Calculated properties

Bi10Mo3O24 [C2], Pb replacing Bi, 4c site (0.24, 0.48, 0.81), most favorable growth conditions for this defect by r²SCAN with HSE06 band edges => ΔH_f (E_F = E_VBM + E_g/2) 0.18 eV
ε-Cu3Sn [Pmmn], dilute Y solute by DFT (r2SCAN) (remark: it replaces Sn; with a chemical potential of 0.0 eV for the replaced atom) => enthalpy of dissolution of the solute from its elemental form -0.38 eV